{"formula": "Ti2VCN2", "sg": "Immm", "xc": "r2SCAN meta-GGA", "largest atomic moment [μB]": 1.19, "magnetisation [T]": 0.00, "size of the spin polarisation at Fermi level [%]": 0.00, "lead of parallel spins over the best other order [meV per magnetic atom]": -155}
{"formula": "PmUSn3", "sg": "Immm", "xc": "r2SCAN meta-GGA", "remark": "4f moments left out", "largest atomic moment [μB]": 2.53, "magnetisation [T]": 0.00, "size of the spin polarisation at Fermi level [%]": 0.00, "lead of parallel spins over the best other order [meV per magnetic atom]": -43}
{"formula": "monoclinic titanium germanide (Ti5Ge)", "sg": "P2_1/m, No. 11", "xc": "r2SCAN meta-GGA", "largest atomic moment [μB]": 0.59, "magnetisation [T]": 0.02, "size of the spin polarisation at Fermi level [%]": 6, "lead of parallel spins over the best other order [meV per magnetic atom]": -7}
{"formula": "monoclinic copper cobalt selenide (Cu2CoSe3)", "sg": "Cc, No. 9", "xc": "r2SCAN+rVV10", "largest atomic moment [μB]": 2.03, "magnetisation [T]": 0.00, "size of the spin polarisation at Fermi level [%]": 0.00, "lead of parallel spins over the best other order [meV per magnetic atom]": -17}
{"formula": "hexagonal intermetallic Mn3Ir", "sg": "P6_3/mmc, No. 194", "experiment": "Mn3Ir (phase not stated): ordered moment 2.6 μB (for Mn)", "xc": "r2SCAN meta-GGA", "largest atomic moment [μB]": 3.75, "magnetisation [T]": 0.83, "size of the spin polarisation at Fermi level [%]": 33, "lead of parallel spins over the best other order [meV per magnetic atom]": -333}
{"formula": "monoclinic intermetallic TiTaCr", "sg": "C2, No. 5", "xc": "r2SCAN meta-GGA", "largest atomic moment [μB]": 0.87, "magnetisation [T]": 0.00, "size of the spin polarisation at Fermi level [%]": 0.00}
{"formula": "monoclinic chromium iron arsenide (CrFe3As3)", "sg": "C2/m, No. 12", "xc": "r2SCAN+rVV10", "largest atomic moment [μB]": 2.92, "magnetisation [T]": 0.00, "size of the spin polarisation at Fermi level [%]": 0.00, "lead of parallel spins over the best other order [meV per magnetic atom]": -89}
{"formula": "LaTiAg6", "sg": "P63/mmc", "xc": "r2SCAN meta-GGA", "largest atomic moment [μB]": 1.69, "magnetisation [T]": 0.20, "size of the spin polarisation at Fermi level [%]": 35, "lead of parallel spins over the best other order [meV per magnetic atom]": 27}
{"formula": "tetragonal copper ruthenium tungsten oxide (Cu2RuWO6)", "sg": "I4/mmm, No. 139", "xc": "r2SCAN meta-GGA", "remark": "the magnetic order is undecided", "largest atomic moment [μB]": 0.67, "magnetisation [T]": 0.12, "size of the spin polarisation at Fermi level [%]": 52, "lead of parallel spins over the best other order [meV per magnetic atom]": 15}
{"formula": "triclinic calcium iron niobium oxide (Ca2FeNbO6)", "sg": "P1, No. 1", "xc": "r2SCAN meta-GGA", "largest atomic moment [μB]": 3.84, "magnetisation [T]": 0.00, "lead of parallel spins over the best other order [meV per magnetic atom]": -173}
{"formula": "monoclinic lanthanum manganese nitride (LaMnN2)", "sg": "C2, No. 5", "xc": "r2SCAN meta-GGA", "largest atomic moment [μB]": 3.07, "magnetisation [T]": 0.00, "lead of parallel spins over the best other order [meV per magnetic atom]": -233}
{"formula": "orthorhombic barium manganese nitride (BaMn2N2)", "sg": "Immm, No. 71", "xc": "r2SCAN meta-GGA", "largest atomic moment [μB]": 3.20, "magnetisation [T]": 0.00, "size of the spin polarisation at Fermi level [%]": 0.00, "lead of parallel spins over the best other order [meV per magnetic atom]": -284}
{"formula": "triclinic CaCoCrVSe6", "sg": "P1, No. 1", "xc": "r2SCAN meta-GGA", "remark": "the magnetic order is undecided", "largest atomic moment [μB]": 3.02, "magnetisation [T]": 0.23, "size of the spin polarisation at Fermi level [%]": 50, "lead of parallel spins over the best other order [meV per magnetic atom]": 0.0}
{"formula": "CrP2N5", "sg": "P21/c", "xc": "HSE06+D3", "largest atomic moment [μB]": 2.87, "magnetisation [T]": 0.00}
{"formula": "triclinic Co2Sb2O5", "sg": "P1, No. 1", "xc": "r2SCAN+U+rVV10", "largest atomic moment [μB]": 2.58, "magnetisation [T]": 0.00, "lead of parallel spins over the best other order [meV per magnetic atom]": -47}
{"formula": "orthorhombic strontium nickel oxide (Sr6Ni3O10)", "sg": "Immm, No. 71", "xc": "r2SCAN meta-GGA", "remark": "the magnetic order is undecided", "largest atomic moment [μB]": 0.91, "magnetisation [T]": 0.09, "size of the spin polarisation at Fermi level [%]": 40, "lead of parallel spins over the best other order [meV per magnetic atom]": 0.0}